Computed values

beryllium–technetium neutral-atom pair in isolation, lowest potential curve found, separated-atom asymptote set to zero; scalar-relativistic LDA (remark: not checked against measurements); interaction energy (1.4 Å apart): 2.413 eV; interaction energy (1.5 Å apart): 0.452 eV; interaction energy (1.6 Å apart): -0.867 eV; interaction energy (1.8 Å apart): -2.103 eV; interaction energy (2 Å apart): -2.278 eV
OH on Se's site in free-standing monolayer 1T-HfSe2; DFT-HSE06 (remark: a shallow level, mostly set by the cell's size; depends on the cell's size; one charge is never the lowest in HSE06 (negative U); such values missed their lab check); transition level above valence band (+1/0): 1.15 eV; transition level below conduction band (+1/0): 0.21 eV; transition level relative to the vacuum level (+1/0): -4.98 eV
SiH2Cl2* → SiH2Cl* + Cl* on Co-precovered Co/Si-terminated CoSi(100) (20.5 Co/nm²), A = 1.17 nm²; harmonic transition-state theory on r²SCAN+rVV10//rev-vdW-DF2 (remark: the same calculation in rev-vdW-DF2 missed its lab check on clean surfaces' barriers; the energy of spin polarization is rev-vdW-DF2's; it may split as it lands; the saddle is mainly another motion than the bond's breaking; the slab's lower magnetic state isn't used; further bonds break past the saddle); log10 of the forward rate constant in s⁻¹ (200 °C): 10.9; log10 of the forward rate constant in s⁻¹ (300 °C): 11.1; log10 of the forward rate constant in s⁻¹ (400 °C): 11.3
Lu-Nb co-doped m-ZrO2 (P21/c), 12.5 cat% Lu and 12.5 cat% Nb, zero external stress, random alloy modelled by one Zr24Lu4Nb4O64 SQS; DFT-HSE06; mean static permittivity (at fixed strain): 20.4; lowest principal static permittivity (at fixed strain): 16.7; middle principal static permittivity (at fixed strain): 21.1; highest principal static permittivity (at fixed strain): 23.4
threefold-coordinated Si atom with one dangling bond and three N neighbours, near the interface between Si3N4 and the polar faces of GaN, 5.1 Å into the amorphous Si3N4 from interface 2, the N face, (000-1), of GaN against Si3N4, total charge 0, reaction: Si• + HF → Si-F + H; HISS (remark: one path at one site in one model; the start was held apart, and is no minimum; the path dips below its start; not checked against measurements); reaction energy (final less initial state): -0.38 eV
the gas-phase dissociative electron attachment e⁻ + Sn(nBu)Cl2 → SnCl2 + nBu⁻; PBE0-D3(BJ)//ωB97X-D3(BJ) (remark: not checked against measurements); thermochemical threshold energy at 0 K: 1.08 eV
Ta2Be (I4/mcm), r2SCAN structure; HSE06 + Boltzmann transport with a constant mean free path (remark: the same calculation in r2SCAN missed its lab check); apparent carrier density from the size of the mean Hall coefficient at 295 K: 1.74 ×10²² cm⁻³; Hall mobility at 295 K per nm of mean free path: 2.70 cm²/(V s)
conversion of adsorbed CCCHCHCHO and adsorbed oxygen into adsorbed CCCHCCHO and adsorbed OH on Cu(111); harmonic transition-state theory on optB88-vdW//rev-vdW-DF2 (remark: the same calculation in rev-vdW-DF2 missed its lab check on barriers); log10 of the forward rate constant in s⁻¹ (200 °C, per site at unit coverages): 4.7; log10 of the forward rate constant in s⁻¹ (300 °C, per site at unit coverages): 6.1; log10 of the forward rate constant in s⁻¹ (400 °C, per site at unit coverages): 7.1; log10 of the backward rate constant in s⁻¹ (300 °C, per site at unit coverages): 4.9
gaseous CH2OH, name: hydroxymethyl radical; ωB97M-V//ωB97X-D3(BJ) (remark: the ion is at best metastable); adiabatic electron affinity: -0.22 eV
tetragonal (P42/nmc) HfO2 with Ba on 3.12% of the cation sites and compensating vacancies on 1.56% of the O sites, clamped to the polar phase's (001) plane at -1% biaxial strain, in its own lowest orientation, one quasi-random Hf31BaO63 cell; DFT-PBEsol (remark: the same calculation in r2SCAN+rVV10 missed its lab check; the tetragonal cell is distorted, and is tetragonal only on average); energy relative to the polar Pca21 film: 61.4 meV per formula unit
a-InZnO (In:Zn = 1:3), O atom (bonded to 2 In and 2 Zn; 3.66 Å from the defect) at an O vacancy (charge 0; the missing O was bonded to 4 Zn; nearest metals Zn at 1.5 Å, Zn at 1.9 Å, Zn at 2.2 Å, Zn at 2.3 Å and Zn at 3.3 Å); HSE06 on r²SCAN geometries (remark: such values missed their lab check; a learned potential made the glass; includes a lasting rearrangement of the glass; the sign means little, as η is near 1); quadrupole coupling C_Q of ¹⁷O: 3.43 MHz
fluorine substituting for oxygen in amorphous In2O3, former O site (4 × In, originally 2.13, 2.14, 2.31, 2.34 Å), EF at CB edge, vs. 1/2 F2 and 1/2 O2; HSE06 (relaxed in HSE06) (remark: a learned potential made the glass; not checked against measurements; one site in one model; the ion has left its site, so it's more like an interstitial near a neutral vacancy; the glass itself moved as HSE06 relaxed it); formation energy (charge -1): -0.08 eV
substrate-free Hf0.5Zr0.5O2 film with a thickness of 8 cation layers, cut parallel to the (110) plane of the polar Pca21 crystal, polarization along c, alternating Hf/Zr cation planes, 1×2 cell, bare surfaces; PBEsol on r²SCAN+rVV10 geometries (remark: not checked against measurements); surface energy (mean of both faces): 1.59 J/m2; energy relative to the bulk monoclinic (P21/c) phase: 512.6 meV per cation; energy of the crystal that it was cut from relative to the bulk monoclinic (P21/c) phase: 55.8 meV per cation; magnitude of the difference between its faces' vacuum levels: 0.00 eV
the gas-phase dissociative ionization e⁻ + GeMe3(acac) → GeMe3 + acac⁺ (rearranged) + 2 e⁻, acac: acetylacetonato; ωB97M-V//ωB97X-D3(BJ) (remark: not checked against measurements); thermochemical threshold energy at 0 K: 11.65 eV
tetragonal (P42/nmc) HfO2 with Y on 6.25% of the cation sites and compensating vacancies on 1.56% of the O sites, with the dopants filling adjacent cation planes in turn, normal to the polar phase's b axis, stress-free, Hf30Y2O63 cell; DFT (LDA) (remark: not checked against measurements; the tetragonal cell is distorted, and is tetragonal only on average); calculated band gap (counting any defect levels): 4.25 eV
amorphous InGaZnO4 with 6.9×10¹⁴ OH/cm², reaction [C6H6N]* + HfCl4 → Cl* + [C6H6N]HfCl3 at a full inhibitor layer of aniline (bound by aniline + OH* → C6H6N* + H2O; 4.3 per nm²), less one molecule per cell,, 1.16 nm² surface unit cell, gas-phase pressure of 10 Pa; transition-state theory on rev-vdW-DF2//r²SCAN+rVV10 (remark: not checked against measurements; one patch of a glass that a learned potential made; the separated products may be too high; the slab has a lower form; with estimated vibrations); Arrhenius activation energy of desorption of the gaseous product (250 °C): 0.78 eV; log10 of the rate constant of desorption of the gaseous product in s⁻¹ (250 °C): 13.0